Simulation summary

* ordered Mg1.5Zn0.5SnO3 (#6), nitrogen substitutional on oxygen (NO) (next to 1 Mg and 3 Sn), sublattice concentration 1/24: LDA (remark: doubtful: the moment doesn't fit the electron count, so bands are partly filled on this k-mesh) calculated widest band gap in the vicinity of the Fermi level 1.369 eV, calculated HOMO-LUMO energy gap ΔEHL 0.000 eV
* 14H polytype of lead iodide, atomically thin sheet, 1-layer slab: TASK ionization potential (IP) 6.79 eV
* Y2Pt6Si (C2/m), (100) surface, 9.3 Å film: r2SCAN+SOC work function Φ 4.14 eV
* triclinic niobium trisulfide: rev-vdW-DF2 atomic volume 19.0 A^3/atom
* Cu3SbSe4 (I-42m), Si substituting for Cu (site 2 of 2), 1 in 24: r²SCAN mean density of states in a window of roughly ±0.4 eV centred on EF 0.384 states/eV per atom
* Hg3SeTe2 (#44), bismuth substitutional on tellurium (BiTe), sublattice concentration 1/10: r²SCAN unit cell dimension a 4.547 Å, lattice constant b 13.70 Å, cell length c 6.464 Å, average distance from the dopant site to its 4 nearest neighbors 2.813 Å, volumetric strain based on volume per atom 0.357 %
* CaLaIr4As4 (#123): r²SCAN mean density of states in a window of roughly ±0.4 eV centred on EF 0.444 states/eV per atom
* Co7Ag5Cu2 (#156), nickel substitutional on cobalt (NiCo) (site 1 of 7), 3.57% Ni-doped: GGA-PBEsol mean density of states in a window of roughly ±0.4 eV centred on EF 0.757 states/eV per atom, spin polarization ratio near the Fermi energy -56.88 %, total spin magnetic moment of the cell 46.66 Bohr magnetons, largest single-site spin moment (m_max) 1.773 Bohr magnetons
* NiSn (#194): PBEsol+DMFT calculated band gap 0.00 eV
* ordered W0.6Mo0.4Ge0.2Si1.8 (#42), neutral missing tungsten atom (VW) (next to 10 Si), 45-atom simulation cell, with respect to the elemental phases: GGA-PBEsol formation enthalpy 3.35 eV
* Ga3Al2N2P3 (I-4m2): r²SCAN electron band mass 0.16 m₀
* lithium manganese(III) oxide (LiMnO2) (#70), neutral antisite lithium on the manganese sublattice (LiMn), 32 atoms/cell: r²SCAN mean radial displacement of the defect's first coordination shell (positive outward) 0.099 Å, maximum host-atom displacement 0.393 Å
* nickel metavanadate (NiV2O6) (#38), tin substitutional on vanadium (Sn_V) (7-fold site), sublattice concentration 1/8: MS-PBEl (remark: doubtful: the moment doesn't fit the electron count, so bands are partly filled on this k-mesh) total spin magnetic moment of the cell 7.221 Bohr magnetons, largest single-site spin moment (m_max) 1.623 Bohr magnetons
* Pd2Rh2Ni (#8): SevenNet-l3i5 (machine-learned potential) atomic volume 14.2 A^3/atom
* Au7Ag5 (#12), palladium substitutional on silver (PdAg) (next to 5 Ag and 7 Au), sublattice concentration 1/15: r²SCAN (remark: doubtful) energy of substitution -0.18 eV
* Ti3Cu4Al2 (#164): EAM (force field) atomic volume 15.1 A^3/atom
* C40 molybdenum disilicide, carbon substitutional on silicon (CSi), sublattice concentration 1/18: GGA-PBEsol energy of substitution 3.89 eV
* Cd3Zn5S5Se3 (Pm), I substituting for Se (next to 3 Cd and 1 Zn), 1 in 6: r²SCAN unit cell dimension a 6.988 Å, lattice constant b 4.014 Å, cell length c 13.63 Å, average distance from the dopant site to its 4 nearest neighbors 2.926 Å, volumetric strain based on volume per atom 3.010 %
* Na2LaYTe4 (#10): B1WC calculated band gap 2.01 eV
* NbReS4 (P-1), Ta substituting for Nb, 1 in 6: r2SCAN-L (remark: doubtful: it includes the strain energy of another functional's geometry) energy of substitution -0.10 eV
* Ca3IrAl3Si2 (P-62m), (10-10) surface, 11.8 Å film: r²SCAN mean density of states in a window of roughly ±0.2 eV centred on EF 0.569 states/eV per atom
* AgIn2PSe2 (I-4m2), S substituting for Se, 1 in 10: HSE06 calculated widest band gap in the vicinity of the Fermi level 0.870 eV, calculated HOMO-LUMO energy gap ΔEHL 0.870 eV
* LiCa2ReO6 (#12), neutral missing oxygen atom (VO) (2-fold site), 40 atoms/cell: optB86b-vdW (remark: doubtful: the moment doesn't fit the electron count, so bands are partly filled on this k-mesh) calculated widest band gap in the vicinity of the Fermi level 1.936 eV, calculated HOMO-LUMO energy gap ΔEHL 0.000 eV
* Mg4Bi2N (#139): GGA-PBEsol (remark: without LO-TO splitting) ω_max(Γ) 473 1/cm
* CaHgO2 (P63/mmc), (11-20) surface, 8.9 Å film: HISS E_vac − E_CBM 1.78 eV
* Nb4Pt5Sn5 (#1), zinc substitutional on platinum (ZnPt) (7-fold site), sublattice concentration 1/10: SOGGA11 (remark: doubtful: the moment doesn't fit the electron count, so bands are partly filled on this k-mesh) total spin magnetic moment of the cell 0.604 Bohr magnetons, largest single-site spin moment (m_max) 0.128 Bohr magnetons
* RbMoPO5Cl(100) surface (#129), 12.9 Å thin film: LDA (remark: doubtful: it includes the strain energy of another functional's geometry) surface energy 0.60 J/m^2
* CuInGa3(010) surface (#11), 7.8 Å thin film: HSE06 mean density of states in a window of roughly ±0.2 eV centred on EF 0.317 states/eV per atom
* La2Pt2In (#127): GGA-PBEsol (remark: doubtful) mean density of states in a window of roughly ±0.2 eV centred on EF 0.560 states/eV per atom
* B31 nickel monosilicide: r²SCAN mean density of states in a window of roughly ±0.2 eV centred on EF 0.265 states/eV per atom
* MgHfBi (#129): PET-OMat-S (machine-learned potential) ΔEf -0.20 eV per atom
* Ge7Si4C (#8), neutral antisite silicon on the germanium sublattice (SiGe) (site 4 of 7), 36 atoms/cell: GFN1-xTB (tight binding) mean density of states in a window of roughly ±0.4 eV centred on EF 0.139 states/eV per atom